- Ge-doped tetragonal ZrO₂ (P42/nmc) with 6.25% of the cation sites substituted, εxx = εyy = -1% referred to the polar phase's (111) plane, this phase's own lowest-energy orientation, one SQS realization, Zr₃₀Ge₂O₆₄: r2SCAN+rVV10 effective coordination number around Ge 4.0, mean interatomic distance from Ge to its bonded neighbors 1.792 Å, effective coordination number around Zr 6.5, mean interatomic distance from Zr to its bonded neighbors 2.140 Å, effective coordination number around O 3.0, mean interatomic distance from O to its bonded neighbors 2.101 Å
- Ge-doped tetragonal Hf₀.₅Zr₀.₅O₂ (P42/nmc) with 6.25% of the cation sites substituted, εxx = εyy = +2% referred to the polar phase's (111) plane, this phase's own lowest-energy orientation, one SQS realization, Hf₁₅Zr₁₅Ge₂O₆₄: r2SCAN+rVV10 (remark: the tetragonal cell is distorted, and is tetragonal only on average) effective coordination number around Ge 4.0, mean interatomic distance from Ge to its bonded neighbors 1.793 Å, effective coordination number around Hf 6.2, mean interatomic distance from Hf to its bonded neighbors 2.117 Å, effective coordination number around Zr 6.6, mean interatomic distance from Zr to its bonded neighbors 2.147 Å